{"formula": "monoclinic As2Se3", "sg": "P21/c", "case": "Rh on As's site, on the 4e site with 3 Se neighbours at a mean 2.42 Å", "xc": "DD-RSH-CAM", "Rh–As nearest-neighbour bond length for charge -4 [Å]": 2.35, "rhodium displacement from the lattice site in the -4 charge state [Å]": 1.33}
{"formula": "luzonite Ga0.75Al0.25As", "sg": "#215", "case": "Rh substitutional on Al, an ordered alloy", "xc": "DD-RSH-CAM", "Rh–As nearest-neighbour bond length for charge +2 [Å]": 2.36, "rhodium displacement from the lattice site in the +2 charge state [Å]": 0.02, "Rh–As nearest-neighbour bond length for charge +1 [Å]": 2.37, "rhodium displacement from the lattice site in the +1 charge state [Å]": 0.10, "Rh–As nearest-neighbour bond length for charge 0 [Å]": 2.37, "rhodium displacement from the lattice site in the 0 charge state [Å]": 0.30}